1. MoAs$_{2}$ (C2/m, no. 12), Ca-on-Mo substitution, with 16.7% calcium: r²SCAN+SOC density of states within about 0.4 eV of the Fermi energy 0.331 states/eV per atom
2. ordered HfS$_{0.25}$SeTe$_{0.75}$ (P1, no. 1): r²SCAN+rVV10+SOC density of states within about 0.4 eV of the Fermi energy 0.187 states/eV per atom